Computed values

r2SCAN gives the (11$\bar{2}$0) surface plane of ThNiAl (P$\bar{6}$2m, hexagonal) (ISPIN = 1) a surface formation energy of 1.5 J m-2. Boltzmann equation in the hybrid HSE06 gives BaTe$_2$O$_6$ (Cmcm, orthorhombic) (temperature: 300) an average κ$_L$ at room temperature (HSE06, BTE) of 1.48 W/m-K, a lattice contribution to the thermal conductivity at room temperature, minimized over direction (Boltzmann equation, HSE06 hybrid functional) of 0.41 W/m-K, a ratio of maximum to minimum directional lattice thermal conductivity at room temperature from the Boltzmann transport equation with HSE06 of 5.29, an average phonon linewidth-to-frequency ratio at room temperature from the Boltzmann transport equation with HSE06 of 4.81 % and a relative coherence contribution to the lattice thermal conductivity at room temperature (BTE, HSE06) of 25.53 %. ensemble Monte Carlo (on r2SCAN's valleys corrected by HSE06, with an input set by hand) predicts that SrMg$_2$P$_2$ (P$\bar{3}$m1, trigonal) (bands: hse06, direction: fastest, kelvin: 300, field: 100, length: 50, screening: 0.0239) (remark: with an input chosen by hand) has a peak drift velocity v$_p$ of electrons of 1.198 10⁷ cm/s, an applied field needed to bring electrons to 90% of their highest drift velocity of 57 kV/cm, an electron drift velocity v$_d$ at E = 100 kV/cm of 1.18 10⁷ cm/s, an average energy per electron in an electric field of 100 kV/cm of 0.317 eV, an average electron transit velocity for the first 50 nm traveled in a 100 kV/cm field of 1.42 10⁷ cm/s and a μ$_e$ along the field (Monte Carlo) of 330 cm²/(V s). an optimally tuned hybrid (PBE-based, with a spin-orbit correction) predicts that Ca$_3$GaAs$_3$ (Pnma, orthorhombic) has a calculated E$_g$^dir − E$_g$ (optimally tuned hybrid) of 0.00 eV. r2SCAN predicts that NiRh3O6 (P2/m) has a magnetization M of 0.1 μB/atom. r2SCAN+rVV10 predicts that Ga4GeAs2Te (I-42m) has an aa component of the lattice thermal conductivity tensor at room temperature (BTE with r2SCAN force constants) of 17.42 W/m-K, a b-axis κ$_l$ at room temperature obtained by solving the BTE with the r²SCAN functional of 17.42 W/m-K, a c-axis phonon thermal conductivity κ$_{ph}$ at room temperature (Boltzmann transport equation, r²SCAN meta-GGA) of 15.34 W/m-K, a mean free path above which phonons carry half of the heat at room temperature (Boltzmann transport, r²SCAN) of 154.5 nm, an isotope-pure κ$_{ph}$ at room temperature, averaged over directions (BTE, r2SCAN) of 17.17 W/m-K and a 4-phonon to total scattering rate ratio for heat-carrying modes (phonon BTE, r2SCAN, 300 K) of 9.5 %. r2SCAN, for the best-conducting or the mean polarisation predicts that La3SCl3 (I4132) (remark: above a zero of ε1 at 2.40 eV that is too damped to count) has a lowest plasmon energy for the electric field along the most conductive direction or averaged over directions of 11.15 eV. HSE06 gives CoSn(BO$_3$)$_2$ (R$\bar{3}$, rhombohedral) a phonon mean free path at which the normalized cumulative κ$_L$ reaches 0.5 (BTE with HSE06, T = 300 K) of 51.5 nm and a relative weight of the four-phonon channel in the scattering of phonons that carry heat, from HSE06-based Boltzmann transport at room temperature of 4.0 %.